Calculations on the reaction O-H* + HfCp(OMe)3 → O-Hf(OMe)3* + CpH (HfCp(OMe)3 = (cyclopentadienyl)trimethoxohafnium) at a full inhibitor layer of aniline (bound by aniline + OH* → C6H6N* + H2O; 4.2 per nm²) on amorphous HfO2 with 6.7 OH per nm² (1.19 nm² cell, gas at 10 Pa) with transition-state theory on ωB97M-V//r2SCAN+rVV10 (remark: not checked against measurements; from a constrained structure, not a true saddle; one patch of a glass that a learned potential made; with estimated vibrations) yield a log10 of the surface reaction rate constant relative to the adsorbed state, k in s⁻¹, T = 250 °C of -28.8.
With transition-state theory on rev-vdW-DF2//r2SCAN+rVV10, we obtain for the reaction HfCp2Me2 → C12H15Hf* + H* (by C-H scission; HfCp2Me2 = bis(cyclopentadienyl)dimethylhafnium) at a full inhibitor layer of butanal (bound by butanal → C4H7O* + ½ H2; 3.8 per nm²) on bare Ru(0001) surface (A = 1.57 nm², P = 10 Pa) (remark: not checked against measurements; the inhibitors move aside, over an unknown barrier; with estimated vibrations) a log10 of the surface reaction rate constant relative to the adsorbed state, k in s⁻¹, T = 250 °C of -6.7.
Calculations on the reaction Ru(dmpd)2 → Ru(dmpd)* + dmpd* (Ru(dmpd)2 = bis(2,4-dimethylpentadienyl)ruthenium) on amorphous Al2O3 with 7.2 OH per nm² (2.22 nm² cell, gas at 10 Pa) with transition-state theory on ωB97M-V//r2SCAN+rVV10 (remark: r2SCAN+rVV10 missed its lab check on sticking probabilities; a higher saddle may lie on the way; an approximate top, which may be no true saddle; one patch of a glass that a learned potential made; other bonds change too; the slab has a lower form; with estimated vibrations) yield a log10 of the surface reaction rate constant relative to the adsorbed state, k in s⁻¹, T = 250 °C of -13.8.
Calculations on the reaction [C6H6N]* + SiH3(NSi2H6) → NSi2H6* + [C6H6N]SiH3 at a full inhibitor layer of aniline (bound by aniline → C6H6N* + ½ H2; 5.4 per nm²), less one molecule per cell, on bare Cu(111) surface (A = 1.48 nm², P = 10 Pa) with transition-state theory on optB88-vdW//r2SCAN+rVV10 (remark: not checked against measurements; a higher saddle may lie on the way; from a constrained structure, not a true saddle; the top may be a constrained point on the way into the layer; with estimated vibrations) yield a log10 of the surface reaction rate constant relative to the adsorbed state, k in s⁻¹, T = 250 °C of -14.1.
Calculations on the reaction C4H10N* + H2 → BuNH2 + H* at a full inhibitor layer of butylamine (bound by BuNH2 → C4H10N* + ½ H2; 5.6 per nm²) on clean TiN (100) facet (A = 1.78 nm², P = 10 Pa) with transition-state theory on rev-vdW-DF2//r2SCAN+rVV10 (remark: r2SCAN+rVV10 missed its lab check on layers' densities and losses; with estimated vibrations) yield a log10 of the surface reaction rate constant relative to the adsorbed state, k in s⁻¹, T = 250 °C of 9.8.
Calculations on the reaction Hf(NMe2)4 → Hf(NMe2)3* + NMe2* (Hf(NMe2)4 = tetrakis(dimethylamido)hafnium) at a full inhibitor layer of aniline (bound by aniline → C6H6N* + ½ H2; 3.5 per nm²), less one molecule per cell, on (2×1) oxygen-covered W(110) surface (½ ML in threefold sites) (A = 1.70 nm², P = 10 Pa) with transition-state theory on rev-vdW-DF2//r2SCAN+rVV10 (remark: not checked against measurements; from a constrained structure, not a true saddle; with estimated vibrations) yield a log10 of the surface reaction rate constant relative to the adsorbed state, k in s⁻¹, T = 250 °C of -4.0.
Calculations on the reaction Ru(tmm)(CO)3 → Ru(tmm)(CO)2* + CO (Ru(tmm)(CO)3 = tricarbonyl(trimethylenemethane)ruthenium) at a full inhibitor layer of (3-aminopropyl)triethoxysilane (bound by APTES + H* → SiC7H18NO2* + C2H6O; 0.7 per nm²) on SiOCH, modeled as methylated amorphous SiO$_{2}$ with 2.8 Si-CH$_{3}$ and 1.4 OH per nm² (A = 1.45 nm², P = 10 Pa) with transition-state theory on HSE06-D3(BJ)//r2SCAN+rVV10 (remark: not checked against measurements; one patch of a glass that a learned potential made; the slab may have a lower form; with estimated vibrations) yield a log10 of the surface reaction rate constant relative to the adsorbed state, k in s⁻¹, T = 250 °C of -5.5.